DFT results

formula & space group & functional & remark & highest phonon wavenumber at q = 0 (without LO–TO splitting) [cm-1] \\
\hline
Na₂PbS₂ & P3̄m1 & GGA-PBEsol & without LO-TO splitting & 242 \\